Simulation summary

A kink in the B step (close-packed, with a triangular microfacet) on the (111) surface of Pt (Fm-3m) (unreconstructed, from the vicinal (17 19 9) surface with kinks 12.5 Å apart and terraces 8.0 Å wide) was studied in RPBE on rescaled PBEsol geometries (remark: the same calculation in r2SCAN+rVV10 missed its lab check; not converged with the slab's thickness or the k-mesh), where its kink creation energy equals 212 meV, its average distance between independent, thermally generated kinks as estimated at 25 °C equals 530 nm, its average distance between independent, thermally generated kinks as estimated at 200 °C equals 25 nm and its average distance between independent, thermally generated kinks as estimated at 400 °C equals 5.6 nm.